Simulation summary

Within ωB97M-V//ωB97X-D3(BJ), the gas-phase dissociation SeH(OtBu)⁻ → SeH + OtBu⁻ (remark: not checked against measurements) is found to have a dissociation energy at 0 K of 0.99 eV.

Within HSE06 on r²SCAN geometries, a Ga atom (bonded to 4 O at 1.79 to 1.89 Å) in InGaZnO<sub>4</sub> in a low-density amorphous state at 5.53 g/cm³ (quenched, defect-free, sample ID 6) (remark: such values missed their lab check; a learned potential made the glass) is found to have a quadrupole coupling C_Q of ⁷¹Ga of -21.4 MHz.

Within rev-vdW-DF2//r²SCAN+rVV10, the reaction Pb* + 2 F* + Hacac(g) → Pb vacancy + PbF(acac)(g) + HF(g) at a top Pb atom (originally bonded to 7 F) on β-PbF<sub>2</sub>(111) surface (A = 1.35 nm² per surface cell) (remark: r2SCAN+rVV10 missed its lab check on which materials etch; the vacancy's form may be peculiar to r2SCAN+rVV10) is found to have an overall reaction energy per atom removed of 3.03 eV.

lone K atom on a substrate-free pristine GaS single layer (as adsorbed) was studied in r²SCAN+rVV10 (remark: the spin state depends on the k-mesh), where its Hirshfeld moment of K equals 0.01 μB and its net spin moment equals 1 μB.

Within GGA-PBEsol, the Σ11 (113)[1-10] symmetric tilt grain boundary in CsCl-type NiAl (remark: not checked against measurements) is found to have a grain boundary energy of 1.076 J/m².

Zr on Hf's site in HfSiO4 [I41/amd] was studied in DD-RSH-CAM (remark: less sure for a partly filled d or f shell; the carriers may be the host's own; a charge may not be stable), where its transition level above valence band (-1/-2) equals 8.55 eV and its transition level below conduction band (-1/-2) equals 0.31 eV.

the surface reaction CH<sub>3</sub>CH(CH<sub>3</sub>)CH<sub>3</sub>(a) → CH<sub>3</sub>C(CH<sub>3</sub>)CH<sub>3</sub>(a) + H(a) on the N termination of ε-TaN(10-11) was studied in r²SCAN+rVV10//rev-vdW-DF2 (remark: not checked against measurements), where its reaction energy (each species adsorbed separately) equals -0.65 eV.

Within B2GP-PLYP-D3(BJ)//ωB97X-D3(BJ), the gas-phase ion-pair formation e⁻ + MoOCl(NEtMe) → MoOCl⁻ + NEtMe⁺ (rearranged) + e⁻ (remark: not checked against measurements; a ground state's spin is unsure) is found to have a thermochemical threshold energy at 0 K of 7.24 eV.

Within ωB97M-V//ωB97X-D3(BJ), gaseous Zr(OH) (name: hydroxozirconium) is found to have a change in the cation's energy on relaxing from the neutral's geometry of -0.03 eV and a change in the anion's energy on relaxing from the neutral's geometry of -0.12 eV.

an O vacancy near the interface of orthorhombic Hf<sub>0.5</sub>Zr<sub>0.5</sub>O<sub>2</sub>(100) on amorphous SiO<sub>2</sub> (1.8 Å into the amorphous SiO2 from interface 1, total charge 0, reaction: Si-Si + H2 → Si-H + H-Si) was studied in r2SCAN meta-GGA (remark: one path at one site in one model; the products have a lower arrangement; not checked against measurements), where its energy of the final state relative to the neutral site alone and H2 in the gas equals 0.48 eV.

Within RPBE//rev-vdW-DF2, cleavage of hydrogen from surface-bound CH<sub>3</sub>CHCHC, with CH<sub>2</sub>CHCHC and H both staying adsorbed, on C54-TiSi<sub>2</sub>(111) terminated by silicon (remark: not checked against measurements; the surface itself rearranges) is found to have a reaction energy (each species adsorbed separately) of 0.25 eV.

The solute element Si at the (0001)-oriented free surface of elemental ruthenium [P6<sub>3</sub>/mmc] (stepped (01-19), unreconstructed, step type: A (close-packed, square microfacet), step sequence: alternating A/B, avg. terrace width: 10.5 Å, Si line density: 1 per 8.1 Å of step, reference state: Si occupying a top-layer Ru lattice site at the terrace center) was studied in RPBE on rescaled PBEsol geometries (remark: not checked against measurements), where its site energy (in place of a step-edge Ru atom) equals -0.35 eV, its site energy (in place of a top-layer Ru atom at the step's foot) equals 0.41 eV, its site energy (attached to the step as an adatom, with the extra Ru atom at the bulk's energy) equals -0.30 eV and its site energy (as an adatom on the terrace, with the extra Ru atom at the bulk's energy) equals 0.75 eV.

Within r²SCAN-D4//ωB97X-D3(BJ), the gas-phase dipolar dissociation e⁻ + Au(NH<sub>3</sub>) → NH<sub>3</sub>⁺ + Au⁻ + e⁻ (remark: not checked against measurements) is found to have a thermochemical threshold energy at 0 K of 8.39 eV.

the gas-phase dissociation IrMeCl2⁺ → IrCl2⁺ + CH3 was studied in ωB97M-V//ωB97X-D3(BJ) (remark: not checked against measurements; a ground state's spin is unsure), where its dissociation energy at 0 K equals 2.93 eV.

MoO2Cl2 adsorbed on a full inhibitor layer of methanesulfonic acid (bound by MeSO3H + OH* → CH3SO3* + H2O; 3.6 per nm²), less one molecule per cell, on non-crystalline Al<sub>2</sub>O<sub>3</sub> with 7.2 surface OH groups per square nanometer (surface cell area 1.11 nm², p = 10 Pa) was studied in transition-state theory on rev-vdW-DF2//r²SCAN+rVV10 (remark: not checked against measurements; one patch of a glass that a learned potential made; the slab has a lower form; with estimated vibrations), where its log10 of the equilibrium fractional coverage by the intact molecule, ignoring reactions (400 °C) equals -5.7.

one H atom captured in an O vacancy in a-InGaZnO_x (In:Ga:Zn = 1:3:2) (q = 0, H–In = 1.80 Å, H–Zn = 2.13 Å, nearest O at 2.49 Å from H) was studied in r2SCAN meta-GGA (remark: a learned potential made the glass), where its Bader charge of H equals -0.44 e.

Within CCSD(T)//ωB97X-D3(BJ), the process MoF<sub>3</sub>Cl<sub>2</sub>(g) + e⁻ → MoF<sub>2</sub>Cl<sub>2</sub>(g) + F⁺(g) + 2e⁻ (remark: not checked against measurements; some of this molecule's thresholds have a large triples correction) is found to have a thermochemical threshold energy at 0 K of 21.02 eV.

three-coordinated Si defect (2 × N, 1 × O neighbors) near the interface of Si(001) with Si<sub>2</sub>N<sub>2</sub>O (3.4 Å into the amorphous Si2N2O from interface 2, total charge 0, reaction: Si-H + NH3 → Si-NH2 + H2) was studied in r2SCAN meta-GGA (remark: one path at one site in one model; the bonds that change differ from those named; not checked against measurements), where its energy of the initial state relative to the neutral passivated site alone and NH3 in the gas equals 0.51 eV, its energy of the transition state relative to the neutral passivated site alone and NH3 in the gas equals 2.88 eV and its energy of the final state relative to the neutral passivated site alone and NH3 in the gas equals 1.92 eV.

Within r²SCAN+rVV10+SOC, Ni atom adsorbed on the surface of a freestanding 1T-PtS<sub>2</sub> monolayer (remark: the same atoms are lower as another defect; such values missed their lab check) is found to have a transition level above valence band (+1/0) of 0.67 eV, a transition level below conduction band (+1/0) of 1.35 eV, a transition level relative to the vacuum level (+1/0) of -5.93 eV, a transition level above valence band (0/-1) of 1.85 eV, a transition level below conduction band (0/-1) of 0.17 eV and a transition level relative to the vacuum level (0/-1) of -4.75 eV.

Within r2SCAN meta-GGA, wurtzite GaN with B on 12.5% of the cation sites (stress-free, one quasi-random Ga42B6N48 cell) (remark: the same calculation in r2SCAN+rVV10 missed its lab check) is found to have an optical permittivity perpendicular to c of 5.35 and an optical permittivity along c of 5.54.

Within r²SCAN+rVV10, wurtzite AlN doped with Sc (25% of all cation sites), with the dopants restricted to alternating c-planes (unstrained Al<sub>36</sub>Sc<sub>12</sub>N<sub>48</sub> supercell) is found to have a static permittivity perpendicular to c (at fixed strain) of 9.17 and a static permittivity along c (at fixed strain) of 10.96.

Within detailed balance with unit sticking on r²SCAN+rVV10//rev-vdW-DF2, H<sub>2</sub>(ads) on Al<sub>3</sub>Ta(110) with Al termination (remark: the same calculation in rev-vdW-DF2 missed its lab check on binding energies) is found to have a log10 of the desorption rate constant in s⁻¹ (200 °C) of 11.6, a log10 of the desorption rate constant in s⁻¹ (300 °C) of 11.6 and a log10 of the desorption rate constant in s⁻¹ (400 °C) of 11.5.

An In atom (bonded to 5 O and 1 H; to 6 O without the defect; 2.30 Å from the defect) at an O vacancy holding one H (charge +1; as H on metal; the missing O was bonded to 4 In; nearest metals In at 1.9 Å, In at 2.3 Å, In at 2.3 Å, In at 2.4 Å and In at 3.8 Å) in In-Ga-Zn oxide (amorphous, 5:1:6 metal atomic ratio) was studied in LAK on r²SCAN geometries (remark: such values missed their lab check, which had only other elements; a learned potential made the glass), where its quadrupole coupling C_Q of ¹¹⁵In equals -262 MHz.

Within r²SCAN+rVV10, the reaction Si-CH3 + H2O → Si-OH + CH4 of one molecule with one Si-CH3 bond in Si<sub>40</sub>C<sub>44</sub>H<sub>60</sub> model of a-SiC:H at 42 at% H (one typical scissile bond (1.88 Å), attack at Si bearing 1 H and 3 C, leaving-group C attached to 3 H and 1 Si at 109°, 111° and 115° to the scissile bond) (remark: not checked against measurements; the glass is a bond-switching model) is found to have an energy of the molecule beside the bond before it reacts (relative to the free gas and the empty glass) of 0.02 eV.